Computed values

Compound & Space group & Case & Method & Result \\
\hline
In6MoO12 & R-3 & silver interstitial & r2SCAN, against HSE06's band edges & donor level below the CBM 0.35 eV; deepest defect energy level (above the VBM or below the CBM, whichever is closer) 1.52 eV \\
Ti3Pb & P6_3/mmc & (30-31) slab & r2SCAN & E_vac − E_F 4.00 eV \\
CsCu4Se3 & P4/mmm & - & r2SCAN & magnetic moment per atom 0.00 μB/atom \\
CuPt-type In0.5Ga0.5P & - & - & r2SCAN+rVV10 & equilibrium morphology flatness 1 \\
Lu2BiO2 & I4/mmm & - & r2SCAN & E_f -2.87 eV per atom \\
Rh5Ga6 & Immm & - & r2SCAN & K_0 182 GPa \\
thorite (ThSiO4) & - & neutral missing silicon atom, in the silicon-rich limit & r2SCAN & formation energy 13.24 eV \\
α-quartz SiO2 & P3221 & N on O's site & r2SCAN, against HSE06's band edges & donor level below the CBM 6.40 eV; acceptor ionization energy ΔE_A from the valence band edge 3.79 eV; deepest defect energy level (above the VBM or below the CBM, whichever is closer) 3.79 eV; defect emission peak energy 2.75 eV; classical energy barrier to non-radiative capture at the defect 1.52 eV \\